| Crystal | Symmetry | Case | Functional | Volume [Å³ per atom] |
|---|---|---|---|---|
| Ag2CaO4 | #88 | - | DFT-r2SCAN | 12.7 |
| RbIn2TlSe4 | P-6m2 | -2% biaxial strain in the (10-10) plane | DFT-PBEsol | 26.5 |